Simulation summary

r²SCAN run on Cu1 O2 Ti4 (space group Cmcm, orthorhombic) finished: spectral reflectance R(λ) at 450 nm = 53 %, spectral reflectance R(λ) at 550 nm = 55 %, spectral reflectance R(λ) at 633 nm = 54 %, spectral reflectance R(λ) at 650 nm = 55 %
r²SCAN run on Ca4 Ga5 Rh9 (space group R-3m, rhombohedral) finished: interband imaginary permittivity ε″ at 3 eV = 7.1, interband imaginary permittivity ε″ at 5 eV = 5.8
r²SCAN run on Al1 Mg3 Pt2 Y3 (space group P-62m, hexagonal) finished: spectral reflectance R(λ) at 450 nm = 56 %, spectral reflectance R(λ) at 550 nm = 62 %, spectral reflectance R(λ) at 633 nm = 61 %, spectral reflectance R(λ) at 650 nm = 61 %
r²SCAN+rVV10 run on I2 S1 Sr2 (space group R-3m, rhombohedral) finished: electron band mass = 0.80 m₀